First-principles data

Task: estimate the HSE06 result for HfNi5 [Cmmm, #65] (on the lattice of HfPd5).
Answer: DOS within ~0.2 eV of E_F 0.403 states/eV per atom, spin polarisation near the Fermi level -4.28 % and max. atomic spin moment m_s 0.972 μ_B

Task: estimate the r2SCAN result for AuVO3 [Cm, #8].
Answer: lowest zone-center optical phonon frequency (negative if imaginary) 108.0 cm^-1, average high-frequency dielectric constant 5.784 and n_∞ (orientational average) 2.405

Q: What does PBEsol give for Ta2Ru [P-3m1, #164]?
A: The c-axis resistivity–mean free path product is 12.14 10⁻¹⁶ Ω m².

Q: What does PBEsol give for MgInAlTe4 [I-4, #82]?
A: The elastic-constant Debye temperature T_D is 180.5 K.

Task: estimate the PBEsol result for Ca2Nb2O7 [C2/m].
Answer: Hill shear modulus 29.80 GPa, E_Hill 80.64 GPa, Hill-averaged Poisson ratio 0.353, polycrystalline longitudinal elastic wave velocity v_l 6.031 km/s, transverse elastic wave velocity in the polycrystal 2.873 km/s and elastic-constant Debye temperature T_D 383.4 K

Task: estimate the PBEsol result for In2SnS [I-42d, #122] (-0.75% biaxial strain in the (001) plane).
Answer: strain energy 0.517 meV atom⁻¹ and mean in-plane stress (negative in compression) -0.365 GPa

Q: What does r2SCAN give for ordered In0.4Al0.6P [I-4m2, #119]?
A: The ρ is 3.440 g/cm^3, the avg. NN distance r_NN is 2.415 Å, the length of lattice vector a is 3.989 Å, the c lattice constant is 28.25 Å and the avg. NN distance at the P site (4 neighbors) is 2.446 Å.

Task: estimate the LDA result for Rb2TeBr4 [I4/mmm].
Answer: lowest zone-center optical phonon frequency (negative if imaginary) 22.12 cm^-1